DFT results

We ran ωB97M-V/C-PCM//B3LYP-D4 on the aqueous cleavage of the Si-B bond of SiF3-BH3⁻ (a cluster model of boron-doped silicon) by HF (3 further explicit waters, etchant at 1 mol/L, associative path) (remark: this method missed its lab check; the change with temperature is unreliable) and found that its log10 of the Eyring rate per bond in s⁻¹ (80 °C, 1 mol/L of etchant) is -6.9. We ran DFT-HSE06 on the (Pt_{Si} + Al_{Si}) complex in elemental silicon-I (μ_tot(q = 0) = 1 μB, μ_tot(q = -1) = 0 μB) (remark: the spin is unsure; such energies were too low in their lab check) and found that its vertical emission energy if radiative (electron capture at charge 0) is 0.34 eV, its vertical photoionization energy (electron release from charge -1) is 0.67 eV, its vertical emission energy if radiative (hole capture at charge -1) is 0.47 eV and its vertical photoionization energy (hole release from charge 0) is 0.80 eV. We ran ωB97X-D3(BJ) on the reactant complex of the gas-phase protolysis Sc(N(CH3)2)3 + CH3OH → Sc(N(CH3)2)2(CH3O) + HN(CH3)2 (singlet) and found that its entropy at 298 K and 1 bar relative to the separated reactants is -144.8 J/(mol K) and its total Hirshfeld charge on the first reactant's atoms is -0.25 e. We ran HSE06 ΔSCF on r²SCAN+rVV10 geometries on a surface O atom (bonded to 3 Hf, and to Ti of the adsorbate; 1.2 Å below the adsorbate-free surface's top heavy atom) beside intact adsorbed Ti(OiPr)4 on hydroxylated m-HfO2(-111) slab with 2.3 singly coordinated and 2.3 bridge-bonded OH groups per nm² of surface (coverage 0.57 × 10¹⁴ cm⁻²) (remark: its lab check passed, but had no case like this) and found that its core-level O 1s binding energy (from the vacuum level of the adsorbate-free surface, calibrated to one measured line) is 534.96 eV and its core-level O 1s binding-energy shift (relative to the substrate's own line) is -0.24 eV. When the (Vac_{Al} + Ge_{Al}) complex in 2H-aluminium nitride (charge -1, spin 1/2, about Cs symmetry, nucleus: N with 4 Al at 1.89 to 1.91 Å, 2.87 Å from the atom with the most spin) is calculated with r²SCAN on HSE06 geometries (remark: in a test radical the isotropic part was over 25% off the all-electron value), the isotropic ¹⁴N hyperfine coupling a is 4.83 MHz and the axial ¹⁴N hyperfine coupling b (A∥ = a + 2b) is 2.21 MHz. When the dissociation of adsorbed CH3CH2I into adsorbed CH3CHI and H on F-precovered Mo(110) (10.7 F atoms per nm²) (surface cell area 1.12 nm²) is calculated with RPBE//rev-vdW-DF2 (remark: the layer has a lower arrangement that the search missed; the layer rearranges into a higher form than its reference, and a lower one may exist; any barrier to entering the layer is left out), the energy of the transition state relative to the gas-phase reactant is 1.56 eV. When Sc(Me-amd)Cp2 adsorbed on Al/Sc-terminated Al3Sc(111) precovered with 15.3 Al per nm² (2.03 nm² cell, Me-amd: N,N'-dimethylacetamidinate) is calculated with rev-vdW-DF2 (remark: this method missed its lab check on clean surfaces; the surface itself rearranges; the layer rearranges into a higher form than its reference, and a lower one may exist; the clean surface was searched harder than the layer), the change in adsorption energy from the clean surface (positive if weaker) is 0.29 eV. When SiH3SiH2 adsorbed on Ru/Si-terminated CsCl-type RuSi(110) precovered with 8.2 Si per nm² (0.97 nm² cell) is calculated with r²SCAN+rVV10//rev-vdW-DF2 (remark: the same calculation in rev-vdW-DF2 missed its lab check on clean surfaces; the surface itself rearranges; an adsorbed state may be short-lived; a bond is so stretched that an adsorbate may be little more than its pieces; the clean surface was searched harder than the layer), the change in adsorption energy from the clean surface (positive if weaker) is 1.60 eV. When Sb on Si's site in TiSi (Pnma) (rich limits set by the pure elements or spontaneous vacancies, ignoring other compounds) is calculated with PBEsol on r²SCAN geometries (remark: not checked against measurements), the solution energy (Ti-rich, Sb from bulk Sb) is 0.21 eV and the solution energy (Si-rich, Sb from bulk Sb) is 1.92 eV. We ran PBEsol + Landauer transport on S at the Σ3 (111)[1-10] STGB in bcc W (interstitial solute, areal density 2.87 nm⁻²) (remark: the same calculation in r2SCAN missed its lab check on pure metals' clean boundaries; the functionals differ widely on the added resistance; may not be converged) and found that its specific resistance added to the clean boundary's is -0.14 fΩ m², its specific resistance is 1.27 fΩ m², its mean electron reflection probability is 54.1 % and its Landauer conductance per area is 0.4266 ×10¹⁵ S/m². When an ordered monolayer of the phosphonic acid C6H7O3P (R-PO(OH)2 → RPO3H* + ½ H2, R = phenyl) on clean Cu(110) is calculated with optB88-vdW on rev-vdW-DF2 geometries (remark: not checked against measurements; a thicker slab binds a little more weakly; a small difference, which magnifies errors), the reaction energy per added molecule (on going from 3.19 to 3.72 per nm², negative if favourable) is -3.6 eV. When an In atom (bonded to 6 O; 2.67 Å from the defect) at an O vacancy holding one H (charge +1; as H on metal; the missing O was bonded to 2 In and 1 Ga; nearest metals Ga at 1.9 Å, In at 2.1 Å, In at 2.7 Å, In at 3.3 Å and In at 3.5 Å) in amorphous indium-gallium oxide (2:1 In:Ga) is calculated with DFT-r2SCAN (remark: such values missed their lab check, which had only other elements; a learned potential made the glass), the quadrupole coupling C_Q of ¹¹⁵In is -305 MHz and the field-gradient asymmetry η is 0.54. We ran DFT-HSE06 on interstitial Ru in 4H-SiC (P63mc) (net spin 0 μB at charge +2 and 1 μB at charge +1) and found that its transition level above valence band (+2/+1) is 2.10 eV and its transition level below conduction band (+2/+1) is 1.04 eV. When atomic fluorine adsorbed on the Si-terminated (10-12) surface of NbSi2 with 5.2 preadsorbed chlorine atoms per nm² (surface cell area 1.53 nm²) is calculated with r²SCAN+rVV10//rev-vdW-DF2 (remark: the same calculation in rev-vdW-DF2 missed its lab check on clean surfaces), the adsorption energy (negative if bound) is -5.13 eV and the change in adsorption energy from the clean surface (positive if weaker) is -0.05 eV. We ran HISS on Cr_{Sn} in tetragonal rutile tin(IV) oxide (μ_tot(q = +1) = 1 μB, μ_tot(q = 0) = 2 μB) (remark: the spin is unsure; this method missed its lab check) and found that its transition level above valence band (+1/0) is 0.44 eV and its transition level below conduction band (+1/0) is 3.61 eV. When the reaction Si-H + HBr → Si-Br + H2 of one molecule with one Si-H bond in amorphous hydrogenated silicon carbonitride (a-SiCN:H) containing 21 at.% hydrogen (Si46N32C26H28 model) (one 1.49-Å bond, selected as giving a low product energy, whose attacked Si carries 1 H, 2 N and 1 C and whose leaving H carries 1 Si) is calculated with r²SCAN+rVV10 (remark: the glass is a bond-switching model; this glass's gap and easiest reactions may be those of defects), the zero-point correction to the energy of the molecule beside the bond before it reacts (relative to the free gas and the empty glass) is 0.05 eV, the zero-point correction to the transition-state energy (relative to the free gas and the empty glass) is 0.02 eV and the zero-point correction to the reaction energy (from the free gas and the empty glass, with the by-product removed to the gas) is -0.09 eV.